Computed values

1. bare Pt(111) surface, surface Pt atom (bonded to 9 Pt, and to C of the adsorbate; 0.1 Å above the adsorbate-free surface's top heavy atom; one of 3 alike) beside the adsorbed product of the step CCTBA → CO* + C11H10Co2O5* (CCTBA dissociates at its Co-C bond), 0.94 nm⁻² coverage: r2SCAN on r2SCAN+rVV10 geometries (remark: the program warned about the relaxation's electronic state; the product may have lower forms) Q_Bader of Pt (ground state) 0.06 e, QTAIM charge of Pt in the presence of the core hole, including the hole's charge 0.12 e, spread of initial-state Pt 4f7/2 binding-energy shifts over like sites (maximum minus minimum) 0.07 eV